According to DFT (r2SCAN), hafnium tantalum boride (HfTa₂B₄) (Immm, No. 71) has a net magnetic moment of 0.00 μB/atom.

According to r2SCAN+rVV10, PdSb₇Te₁₆F₄₈ (P1, No. 1) (remark: the magnetic order is undecided) has a net magnetic moment of 0.01 μB/atom.